At the r2SCAN+rVV10 level, trigonal TaTe4Zr (space group P-3m1, #164) shows a mean Bader effective charge QB of Zr of 1.69 e, a mean Bader effective charge QB of Ta of 1.34 e and a mean Bader effective charge QB of Te of -0.76 e.

At the DFT-r2SCAN level, tetragonal AgMg5 (space group P4/mmm, #123) shows a mean Bader effective charge QB of Mg of 0.43 e and a mean Bader effective charge QB of Ag of -2.17 e.

At the DFT-r2SCAN level, hexagonal AuNbSe2 (space group P6_3/mmc, #194) shows a mean Bader effective charge QB of Au of 0.06 e, a mean Bader effective charge QB of Nb of 1.36 e and a mean Bader effective charge QB of Se of -0.71 e.

At the r2SCAN+U level, double perovskite CuO6OsSr2 shows a mean Bader effective charge QB of Sr of 1.64 e, a mean Bader effective charge QB of Cu of 1.25 e, a mean Bader effective charge QB of Os of 2.52 e and a mean Bader effective charge QB of O of -1.17 e.

According to DFT-r2SCAN, LaAu2Al4 (space group Pnma) has a mean Bader effective charge QB of La of 1.31 e, a mean Bader effective charge QB of Au of -3.26 e and a mean Bader effective charge QB of Al of 1.30 e.

According to DFT-r2SCAN, orthorhombic B2FeTa2 (space group Cmmm, #65) has a mean Bader effective charge QB of Ta of 1.26 e, a mean Bader effective charge QB of Fe of -0.39 e and a mean Bader effective charge QB of B of -1.07 e.

At the r2SCAN+rVV10 level, monoclinic Cs3Te6U2Y (space group C2/m, #12) shows a mean Bader effective charge QB of Cs of 0.75 e, a mean Bader effective charge QB of Y of 1.88 e, a mean Bader effective charge QB of U of 1.73 e and a mean Bader effective charge QB of Te of -1.27 e.

At the DFT-r2SCAN level, cubic Fe2GeIr (space group F-43m, #216) shows a mean Bader effective charge QB of Fe of 0.43 e, a mean Bader effective charge QB of Ir of -1.12 e and a mean Bader effective charge QB of Ge of 0.26 e.

At the DFT-r2SCAN level, orthorhombic AlNbNi (space group Amm2, #38) shows a mean Bader effective charge QB of Nb of 0.66 e, a mean Bader effective charge QB of Ni of -1.59 e and a mean Bader effective charge QB of Al of 0.93 e.

At the r2SCAN+U level, orthorhombic CrO4Zn2 (space group Imma, #74) shows a mean Bader effective charge QB of Zn of 1.37 e, a mean Bader effective charge QB of Cr of 2.04 e and a mean Bader effective charge QB of O of -1.20 e.

According to r2SCAN+rVV10, monoclinic Cl3CsLiTl (space group P2_1/m, #11) has a mean Bader effective charge QB of Cs of 0.86 e, a mean Bader effective charge QB of Li of 0.90 e, a mean Bader effective charge QB of Tl of 0.72 e and a mean Bader effective charge QB of Cl of -0.83 e.

According to DFT-r2SCAN, orthorhombic CoIn2Mg (space group Cmcm, #63) has a mean Bader effective charge QB of Mg of 1.53 e, a mean Bader effective charge QB of Co of -1.01 e and a mean Bader effective charge QB of In of -0.26 e.